Calculations on a film of rhombohedral Sb2Te3 (0001) on tetragonal Si3Ge (112) [diamond structure (110)] with r2SCAN+rVV10 yield a work of separation of 0.74 J/m², a shortest distance across of 2.59 Å and an interface dipole of -0.14 eV.
Calculations on K0.5Ag0.5Ta0.5Nb0.5O3/CaZrO3, pseudomorphic on CaZrO3(001) with a dielectric-dependent hybrid+SOC (remark: this method failed a lab check: barrier for electrons) yield an electron barrier from the first layer into the second of 2.364 eV.
Calculations on amorphous Si3N4 on Al0.25Ga0.75N(0001) with r2SCAN with HSE06 band edges (remark: doubtful; this method missed its lab check) yield a photoemission threshold of 4.88 eV.
With DFT-r2SCAN, we obtain for HfV/ZrO2 (remark: a learned potential made the glass) a work function of the parted electrode of 3.635 eV and a unrelaxed work of separation of 4.355 J/m².
Calculations on crystalline Re3Hf on amorphous ZrO2 with DFT-r2SCAN (remark: a learned potential made the glass; this method failed its lab check) yield an effective work function of 3.888 eV.
Calculations on AlAs0.1875P0.8125/GaAs0.125P0.875, pseudomorphic on GaP(001) with HSE06+SOC yield an electron barrier from the first layer into the second of 0.608 eV, a hole barrier from the first layer into the second of -0.542 eV, a theoretical first layer's gap of 2.029 eV and a theoretical second layer's gap of 2.095 eV.
Calculations on the tetragonal ScVO4 (101)/cubic GaAs (110) interface with r2SCAN+rVV10 with HSE06 band edges yield a valence offset (film less substrate) of -3.59 eV and a conduction offset (film less substrate) of -0.75 eV.
Calculations on β-AlIn0.25Ga0.75O3/β-In0.25Ga1.75O3 on β-Ga2O3(010) with a dielectric-dependent hybrid+SOC (remark: this method failed a lab check: barrier for holes) yield a hole barrier from the first layer into the second of -0.028 eV.
With DFT-HSE06, we obtain for As in place of Si at the interface of MoSi2(110) on Si(001) (1.12×10¹⁴ per cm²) (remark: the reference site may not be converged; an idealized interface; the same calculation in r2SCAN failed its lab check) a segregation energy (from the interior of Si) of -1.01 eV, a segregation energy (from the interior of MoSi2) of -1.48 eV and a partition energy (inside MoSi2 less inside Si) of 0.47 eV.
With DFT-r2SCAN, we obtain for PtW on amorphous HfO2 (remark: a learned potential made the glass) a work function of the parted electrode of 4.687 eV and a unrelaxed work of separation of 2.374 J/m².
Calculations on Sr0.5Ca0.5Sn0.5Ge0.5O3/LaAlO3, pseudomorphic on LaAlO3(001) with a dielectric-dependent hybrid+SOC yield a hole barrier from the first layer into the second of -0.360 eV, a theoretical first layer's gap of 4.580 eV and a theoretical second layer's gap of 5.680 eV.
With r2SCAN with HSE06 band edges, we obtain for a Ti3Pt/Si (110) Schottky contact (remark: this method failed its lab check) an electron barrier of 0.41 eV and a hole barrier of 0.71 eV.
With r2SCAN with HSE06 band edges, we obtain for a Ti2AlN/6H-SiC (000-1) Schottky contact (remark: this method failed its lab check) an electron barrier of -0.03 eV and a hole barrier of 2.94 eV.
With r2SCAN with HSE06 band edges, we obtain for a LaSi2/BP (001) Schottky contact (remark: this method failed a lab check: a barrier's change between two contacts on one III–V crystal; this method failed a lab check: a barrier's change between two nitrides or other such compounds on Si or Ge) an electron barrier of 0.85 eV and a hole barrier of 1.10 eV.
With r2SCAN+rVV10 with HSE06 band edges, we obtain for monolayer ZrSe2 on Ni(100) (remark: this method failed a lab check: a barrier's change between two contacts, against spectra) an electron barrier of 0.31 eV and a hole barrier of 0.732 eV.
With r2SCAN+rVV10, we obtain for a film of hexagonal ScB2 (10-11) on orthorhombic SrSnO3 (001) a shortest distance across of 1.43 Å and an interface dipole of -0.45 eV.
Calculations on the tetragonal HfH2 (101)/cubic InAs (110) interface with r2SCAN+rVV10 with HSE06 band edges (remark: this method failed a lab check: a barrier's change between two metals on one substrate) yield an electron barrier of -0.39 eV and a hole barrier of 0.68 eV.
Calculations on crystalline TaN/Al2O3 with DFT-r2SCAN (remark: a learned potential made the glass) yield a work function of the parted electrode of 4.884 eV and a unrelaxed work of separation of 1.155 J/m².
With r2SCAN+rVV10 with HSE06 band edges, we obtain for WSTe on Mo0.25W0.75Se2 (remark: this method failed a lab check: barrier for holes) a hole barrier from the lower sheet into the upper of -0.651 eV.
Calculations on a TiNi2Ga/6H-SiC (000-1) Schottky contact with DFT-r2SCAN yield an interface energy of 1.79 J/m².
With r2SCAN+rVV10, we obtain for a film of cubic MgPd (100) on tetragonal BaMoO4 (001) a shortest distance across of 2.03 Å and an interface dipole of 0.41 eV.
Calculations on AlSc/Al2O3 with DFT-r2SCAN (remark: a learned potential made the glass) yield a work function of the parted electrode of 3.092 eV and a unrelaxed work of separation of 2.845 J/m².
Calculations on the Cu (111)/ZrO2 (100) (polar orthorhombic hafnia structure) interface with r2SCAN+rVV10 (remark: this method failed a lab check: a work of adhesion's change between two substrates) yield a work of separation of 0.98 J/m², a work of adhesion (at most twice the metal's surface energy) of 0.98 J/m² and a contact angle of 118 degrees. In experiments on Cu on ZrO2, the work of adhesion is 0.65 J/m² (liquid metal).
Calculations on Cu/HfO2 with DFT-r2SCAN (remark: a learned potential made the glass; this method failed a lab check: effective work function on HfO₂) yield an effective work function of 4.054 eV.